compound & symmetry & system & theory & remark & result \\
\hline
TaVB$_3$ & Cmcm & - & DFT (r2SCAN) & - & near-Fermi-level density of states (DOS, window half-width ≈ 0.4 eV) 0.307 states/eV per atom \\
AlSnS$_2$ & R$\bar{3}$m & $\mathrm{Al_{Sn}}^{0}$ defect, supercell size: 28 atoms & mTASK & - & near-Fermi-level density of states (DOS, window half-width ≈ 0.4 eV) 0.122 states/eV per atom \\
Pd$_5$Pt$_3$Te$_{12}$ & Pm & - & DFT (r2SCAN) & - & near-Fermi-level density of states (DOS, window half-width ≈ 0.4 eV) 0.370 states/eV per atom \\
Pt$_4$S$_4$Se$_3$Te & Pm & $\mathrm{Sb_{S}}$ defect (site 3 of 4), sublattice concentration 1/8 & DFT (LDA) & - & near-Fermi-level density of states (DOS, window half-width ≈ 0.4 eV) 0.263 states/eV per atom \\
Au$_7$Al$_5$ & C2/m & $\mathrm{Ag_{Au}}$ defect (next to 4 Al and 9 Au), sublattice concentration 1/21 & DFT (PBEsol) & - & near-Fermi-level density of states (DOS, window half-width ≈ 0.4 eV) 0.260 states/eV per atom \\
TiAgCuAl9 & P4mm & - & HSE12s & - & near-Fermi-level density of states (DOS, window half-width ≈ 0.4 eV) 0.334 states/eV per atom \\
Ca3Mg7Zn2 & C2/m & neutral Mg vacancy (6-fold site), 36-atom cell & BEEF-vdW & - & near-Fermi-level density of states (DOS, window half-width ≈ 0.4 eV) 0.614 states/eV per atom \\
SrAu$_3$Ge & C2/m & $\mathrm{Sr_{i}}^{0}$ defect, supercell size: 30 atoms & vdW-DF3-opt1 & doubtful: the average over energy may be far from the value at the Fermi level itself, and can even change the other way & near-Fermi-level density of states (DOS, window half-width ≈ 0.4 eV) 0.377 states/eV per atom \\
CoNi$_6$Cu & P4/mmm & $\mathrm{Ag_{Ni}}$ defect (next to 4 Co and 8 Ni), sublattice concentration 1/24 & DFT (r2SCAN) & - & near-Fermi-level density of states (DOS, window half-width ≈ 0.4 eV) 1.014 states/eV per atom; spin polarization P close to the Fermi level -70.79 %; net magnetic moment of the simulation cell (spin only) 22.95 μ_B; maximum local spin moment 2.108 μ_B \\
kagome FeGe & - & $\mathrm{Rh_{Ge}}$ defect (site 2 of 2), sublattice concentration 1/18 & DFT (PBEsol) & - & near-Fermi-level density of states (DOS, window half-width ≈ 0.4 eV) 0.800 states/eV per atom; spin polarization P close to the Fermi level -49.49 %; net magnetic moment of the simulation cell (spin only) 25.2 μ_B; maximum local spin moment 1.480 μ_B \\
YbNi2Ge2 & I4/mmm & neutral B interstitial, 25-atom cell & AM05 & - & near-Fermi-level density of states (DOS, window half-width ≈ 0.4 eV) 0.593 states/eV per atom \\
YSc$_2$AlC & P4/mmm & $\mathrm{Lu_{Y}}$ defect, sublattice concentration 1/8 & DFT (r2SCAN) & doubtful: the average over energy may be far from the value at the Fermi level itself, and can even change the other way & near-Fermi-level density of states (DOS, window half-width ≈ 0.4 eV) 0.291 states/eV per atom \\